Computed values

an O vacancy plus 2 extra F atoms near the interface between (001)-oriented bixbyite In2O3 and an amorphous Al2O3 overlayer (2.4 Å away from interface 1, within the bixbyite In2O3) was studied in r2SCAN meta-GGA (remark: one site in one model; not checked against measurements), where its −ΔE for the capture of 2 free F atoms, with q = 0 before and after capture equals 9.78 eV, its binding energy (positive if bound) relative to 2 free F atoms (Fermi level at the VBM of bixbyite In2O3) equals 5.85 eV, its binding energy (positive if bound) relative to 2 free F atoms (Fermi level at mid-gap of bixbyite In2O3) equals 7.51 eV and its binding energy (positive if bound) relative to 2 free F atoms (Fermi level at the CBM of bixbyite In2O3) equals 9.18 eV. The [010] step on the (100) surface of Cu (copper) [Fm-3m] (one atomic layer in height, derived from (501) without reconstruction, steps separated by terraces of width 8.9 Å) was studied in DFT (PBEsol), where its step relaxation energy per period (unrelaxed minus relaxed) equals 55 meV, its number of extra broken bonds per step period relative to the terraces (3.03 Å cutoff) equals 2, its repeat distance along the step equals 3.57 angstrom and its step height equals 1.78 angstrom. Within r2SCAN meta-GGA, Al on Hf's site next to interstitial Li in monoclinic HfO2 [P21/c] (in its lowest form at each charge) (remark: the supercell may bias an open shell's anisotropy; not checked against measurements) is found to have a dE_f/dε_∥ ((001) biaxial strain, tension positive, charge state +1, E_F = E_VBM) of 136 meV/% and a formation energy change per unit tensile strain under [100] uniaxial stress, q = +1, E_F at the valence band maximum of 62 meV/%. The etch step HBr(g) → Br (on 3 Rh) + H (on 3 Rh) (HBr breaking its H-Br bond) on Rh (111) surface, no adsorbates (cell area 0.99 nm²) was studied in r²SCAN+rVV10 (remark: r2SCAN+rVV10's magnetism here may be an artefact), where its reaction ZPE change, ΔZPE_rxn (product minus separated reactants) equals 0.02 eV. CH2CHCHCCH2 adsorbed on Ni/Si-terminated NiSi(010) (axes b < a < c) was studied in rev-vdW-DF2 (remark: this method missed its lab check), where its adsorption energy (negative values indicate binding) equals -3.38 eV and its E_f (vs. CH4(g), H2(g)) equals 3.80 eV. A Zn atom (bonded to 4 O; 3.39 Å from the defect) at interstitial H (charge -1; as a hydroxyl; nearest metals In at 2.3 Å, Zn at 2.4 Å, Zn at 2.5 Å, Zn at 2.5 Å and Zn at 2.6 Å) in indium zinc oxide (amorphous, 1 In per 5 Zn) was studied in LAK on r²SCAN geometries (remark: such values missed their lab check; a learned potential made the glass; metals trap two of the electrons, and in HSE06 such forms are almost never as stable as charge +1; the sign means little, as η is near 1), where its electric quadrupole interaction constant C_Q(⁶⁷Zn) equals 24.5 MHz. Within HSE06 hybrid DFT, two H at a single O vacancy site in amorphous Ga Zn oxide with Ga and Zn in the atomic ratio 1:5 (averaged across sites) (remark: a learned potential made the glass; not checked against measurements; the RPA puts such levels lower in energy) is found to have a (0/+2) defect level below the bottom of the conduction band of -0.03 eV and an E_c − E(+2/0), both charge states taken after any downhill hop of -0.01 eV. Within r²SCAN+rVV10, AlN (wurtzite), Zn content 8.33% and Zr content 8.33% of cation sites ((0001) film, biaxial strain ε = 0%, one quasi-random cation arrangement in an Al40Zn4Zr4N48 cell) is found to have an average Bader charge of Al of 2.50 e, an average Bader charge of Zn of 1.09 e, an average Bader charge of Zr of 2.29 e and an average Bader charge of N of -2.36 e. C_N at the 180° (21-30) domain wall in wurtzite AlN (IDB* inversion boundary, one kink per 2½ unit cells, kink-migration step, biaxial strain of +2% ⊥ P, defect charge q = -1, one defect per 82 Å² of boundary) was studied in r²SCAN+rVV10 (remark: not checked against measurements; uncorrected for its images' field, which can attract the wall), where its migration barrier for the domain-wall step through the defect, easier direction equals 0.675 eV, its domain-wall step barrier through the defect, harder direction equals 0.677 eV, its overall migration barrier of the domain wall past the defect in the easier direction equals 0.861 eV and its E_a for domain-wall motion past the defect (overall, hard direction) equals 0.875 eV. Within ωB97M-V/SMD//B3LYP-D4, the acid hydrolysis of the Si-O bond in Si(OH)F2-OH by aqueous H3O⁺ (3 additional explicit water molecules, 1 M etchant, associative mechanism) (remark: this method missed its lab check; in ωB97M-V/SMD it lies below a neighboring minimum, so is no barrier from that side; probably too high, as the hydronium must stay beside the bond) is found to have a Gibbs energy ΔG of transition state 2 (transfer of hydrogen) relative to the infinitely separated reactants at 25 °C of 53.5 kJ/mol and a Gibbs free energy of TS3 (H transfer) relative to the separated reactants at 25 °C of 53.9 kJ/mol. Within DFT (PBEsol), 5-atom Ta cluster supported on α-cristobalite SiO2(101) with a single-silanol density of 4.9 nm⁻² (putative global minimum, unreacted with the surface) (remark: the same calculation in r2SCAN+rVV10 missed its lab check; may include a change of the surface itself; rests on an intact structure that is metastable against reacting with the surface) is found to have an E/atom above the bulk metal of 3.19 eV, an energy released per atom on forming the adsorbed cluster from free gas-phase atoms (positive if exothermic) of 5.75 eV and an energy to split into supported clusters of 3 and 2 atoms of 6.80 eV. dissociation of adsorbed SiHI3 into SiI3* and H* on Si-terminated NiSi2(111) was studied in optB88-vdW//rev-vdW-DF2 (remark: the same calculation in rev-vdW-DF2 missed its lab check), where its transition-state energy relative to the adsorbed reactant equals 0.51 eV and its transition-state energy referenced to the vapour-phase reactant equals -0.32 eV. Mg on Al's site in InAl7N8 [Cm] (an ordered alloy, on the 2a site with 4 N neighbours at a mean 1.91 Å, with the pure elements as reservoirs) was studied in HSE06 hybrid DFT (remark: a lower state may be missing; not checked against measurements), where its formation energy for E_F in the middle of the band gap equals 1.91 eV, its thermodynamically stable charge state at E_F = E_VBM + E_g/2 equals -1 e and its formation energy at the VBM for charge state -1 equals 4.18 eV. Within LAK + Boltzmann transport with a constant relaxation time, LuPt [Pnma] (r2SCAN-relaxed structure, b < c < a) (remark: the same calculation in r2SCAN missed its lab check on Hall coefficients for a constant mean free path; a component's sign depends on the scattering that is assumed) is found to have an ordinary low-field Hall coefficient R_H for B ∥ a at 295 K (negative for electrons) of 0.564 ×10⁻¹⁰ m³/C, a normal Hall coefficient at 295 K (low field along b, negative for n-type conduction) of 0.668 ×10⁻¹⁰ m³/C, an initial slope dρ_H/dB of the ordinary Hall resistivity at 295 K for B ∥ c (negative if electron-like) of 1.80 ×10⁻¹⁰ m³/C and an orientation-averaged normal Hall coefficient at 295 K (low field, negative for n-type conduction) of 1.01 ×10⁻¹⁰ m³/C. Within HSE06 hybrid DFT, Cu diffusing interstitially in monoclinic zirconia [P2_1/c] (path: the lowest for long-range travel, charge +2) (remark: a rival form or path lies close; the supercell may bias an open shell's anisotropy; not checked against measurements) is found to have a lowest principal value of the elastic dipole difference, saddle point minus orientation-averaged ground state (positive = expansive) of -3.3 eV, a ΔP_2 (ΔP_1 ≤ ΔP_2 ≤ ΔP_3), principal values of the saddle-point elastic dipole minus the orientation-averaged ground-state dipole, positive = expansive of 15.1 eV and a ΔP_max, largest principal elastic dipole of the transition state after subtracting the orientation-averaged ground-state dipole (positive for dilatation of the crystal) of 22.9 eV. Within rev-vdW-DF2, adsorbed SiOCH(CH3)2 on Si–Ti-terminated C54-TiSi2(131) (lattice constants ordered a < b < c) (remark: this method missed its lab check) is found to have an energy of formation from CH4(g), H2O(g), SiH4(g) and H2(g) of -0.22 eV. the silyl-transfer reaction TiF4 + SiHCl3 → Ti(SiCl3)F3 + HF in the gas phase was studied in PW6B95-D3(BJ)//ωB97X-D3(BJ) (remark: not checked against measurements), where its ΔH of reaction at 298 K equals 186.7 kJ/mol. The reaction N-H* + MoO2Cl2 → N-MoO2Cl* + HCl at a full inhibitor layer of pinacolborane (bound by HBpin + H* → BC6H12O2* + H2; 1.7 per nm²), less one molecule per cell, on amorphous Si3N4 with surface densities of 4.3 NH2 and 4.3 NH per nm² (lateral cell area 1.16 nm², under 10 Pa of gas) was studied in transition-state theory on rev-vdW-DF2//r²SCAN+rVV10 (remark: not checked against measurements; its edge-sharing tetrahedra may be unusually reactive; one patch of a glass that a learned potential made; the slab has a lower form; with estimated vibrations), where its activation energy of the reaction from the adsorbed state, from the local Arrhenius slope at 400 °C equals 1.21 eV, its log10 of the first-order rate constant for reaction of the adsorbed species, in s⁻¹, at 400 °C equals 4.2, its log10 of the reverse rate constant in s⁻¹ at 400 °C equals 10.0, its Arrhenius activation energy for product desorption into the gas phase at 400 °C equals 0.47 eV, its log10 of the first-order rate constant for desorption of the gaseous product in s⁻¹ at 400 °C equals 11.8 and its log10 of the reactive sticking coefficient at 400 °C equals -3.5. Within harmonic transition-state theory on optB88-vdW//rev-vdW-DF2, the reaction of adsorbed Ti(CH3)2 with adsorbed H to form adsorbed Ti(CH3) and adsorbed CH4 on the Al-terminated (110) facet of Al3Ti (remark: the same calculation in rev-vdW-DF2 missed its lab check on barriers; the saddle is only one stage's, and another may be higher; DFT didn't follow the whole path) is found to have a log10(k_rev/s⁻¹) at 300 °C, per site at unit coverages of 6.2. the aqueous cleavage of the Si-N bond of Si(OH)3-NHSiH3 (a cluster model of silicon nitride) by NH2O⁻ (3 further explicit waters, etchant at 1 mol/L, associative path) was studied in PBE0-D3(BJ)/SMD//B3LYP-D4 (remark: this method missed its lab check; ωB97M-V's Si-N barriers are far below those from measured etch rates), where its largest free energy barrier at 25 °C measured from the reactants or any preceding minimum equals 58.7 kJ/mol and its common logarithm of the transition-state theory (TST) rate per bond per second in 1 molar etchant at 25 °C equals 2.5. LaPdCd2 [Cmcm] (relaxed using the r2SCAN functional, a the shortest axis and b the longest) was studied in PBEsol + Boltzmann transport with a constant mean free path (remark: the same calculation in r2SCAN missed its lab check; a component's sign depends on the scattering that is assumed; so anisotropic that a polycrystal's value can lie far from the mean), where its ordinary low-field Hall coefficient R_H for B ∥ a at 295 K (negative for electrons) equals 2.40 ×10⁻¹⁰ m³/C, its normal Hall coefficient at 295 K (low field along b, negative for n-type conduction) equals 4.03 ×10⁻¹⁰ m³/C, its initial slope dρ_H/dB of the ordinary Hall resistivity at 295 K for B ∥ c (negative if electron-like) equals 4.15 ×10⁻¹⁰ m³/C and its orientation-averaged normal Hall coefficient at 295 K (low field, negative for n-type conduction) equals 3.52 ×10⁻¹⁰ m³/C. The reaction SiH2Cl* → SiH2* + Cl* (decomposition of an adsorbed fragment; the group's Cl moves to a surface Si atom that is three or more bonds from its site, and its Si atom bonds to a surface Si atom that is two bonds from its site) at the two atoms of one dimer (Si-SiH2Cl and Si-Cl) on otherwise clean Si(001)-2×1 with an in-plane strain of +1.5% (surface supercell of 2.44 nm²) was studied in RPBE//r²SCAN+rVV10 (remark: not checked against measurements; a bare dimer is flat rather than buckled in some state; on this stretched face a flat dimer may be lower; the path was followed in a higher electronic state), where its reaction energy equals -0.28 eV. Within HSE06 on r²SCAN+rVV10 geometries, the polar Pca2₁ phase of ZrO2 with 12.5 cat.% La and 12.5 cat.% Ta (no applied stress, one quasirandom Zr24La4Ta4O64 supercell, single-domain homogeneous reversal by way of the T phase (P4_2/nmc)) (remark: the polar phase is strongly distorted) is found to have a calculated band-gap energy (at the transition state) of 5.37 eV. Within PBEsol on HSE06 geometries, a vacancy of Ga next to interstitial H in wurtzite GaN [P63mc] (charge 0, spin 1, about Cs symmetry, nucleus: Ga with 4 N at 1.88 to 1.99 Å, 3.29 Å from the atom with the most spin, mean of 2 alike) is found to have a C_Q(⁶⁹Ga) of -18.9 MHz and a local spin population from Voronoi analysis of 0.000 electrons. Within HISS, two H trapped at one O vacancy in amorphous InGaZnO4 (remark: a learned potential made the glass; not checked against measurements; a larger cell would probably lower r2SCAN's barrier at some sites) is found to have a standard deviation σ over sites of the smallest single-jump barrier from two H on metal atoms to molecular H2 in the 0 charge state of 0.19 eV. Within PBEsol + defect scattering theory, interstitial N in Zr3Al [Pm-3m] (remark: not checked against measurements) is found to have a Δρ_0/c in the dilute limit of 33.8 μΩ cm per at.%. Within HISS, oxygen vacancy near the a-Al2O3/a-InGaZnO4 interface (1.2 Å from interface 1 in a-Al2O3, coordinated by 2 Al and 1 Ga) (remark: one site in one model; one charge is only metastable; includes a wider rearrangement of the stack; not converged with the cell's size; a lower structure may be missing; the same calculation in HSE06 missed its lab check) is found to have a (+2/+1) charge transition level above the a-InGaZnO4 VBM of 4.78 eV and a (+2/0) charge transition level above the a-InGaZnO4 VBM of 3.86 eV. Within r²SCAN+rVV10, an isolated slab of 3 cation layers cleaved from bulk brookite TiO2 parallel to (210) (indices based on a 9.2 × 5.4 × 5.1 Å unit cell, bare surfaces) (remark: not checked against measurements) is found to have a cation layer 1–2 spacing (surface layer = 1, avg. of both sides) of 3.491 angstrom. The reaction O-H* + Ta(NMe2)5 → O-Ta(NMe2)4* + HNMe2 (Ta(NMe2)5 = pentakis(dimethylamido)tantalum) on non-crystalline Al2O3 with 7.2 surface OH groups per square nanometer (lateral cell area 1.11 nm², under 10 Pa of gas) was studied in transition-state theory on optB88-vdW//r²SCAN+rVV10 (remark: r2SCAN+rVV10 missed its lab check on sticking probabilities; one patch of a glass that a learned potential made; other bonds change too; the slab has a lower form), where its log10 of the reverse rate constant in s⁻¹ at 250 °C equals 4.8 and its log10 of the reactive sticking coefficient at 250 °C equals 0.0. Within r²SCAN on r²SCAN+rVV10 geometries, a C atom (in C4H11OSi; bonded to 3 H and Si, and to Ru of the surface) of reacted SiMe3(OEt) (split into C4H11OSi (on Ru) and CH3 (on Ru)) on Ru(0001) (clean surface) (coverage 0.99 × 10¹⁴ cm⁻²) (remark: other products may be lower) is found to have a net Bader charge of the carbon atom in the ground state of -0.76 e, a QTAIM charge of C in the presence of the core hole, including the hole's charge of -1.37 e and a core-hole-induced increase in the adsorbate's Bader electron count (overestimates CT) of 0.63. epitaxial Ir strained to the in-plane lattice of Cu(100) (θ = 3 ML) was studied in r²SCAN+rVV10, where its Φ equals 5.78 eV, its min. distance, first deposited layer to substrate copper atoms equals 2.66 angstrom, its Bader charge per atom in the first layer equals -0.15 e, its absolute value of the Hirshfeld-projected spin moment per atom, top layer equals 0.00 μ_B and its first moment of the top layer's d-projected DOS relative to E_F equals -2.47 eV. Within r2SCAN meta-GGA, rutile tin dioxide is found to have an upper edge of the phonon spectrum (120-site supercell, LO-TO splitting neglected) of 774 cm-1.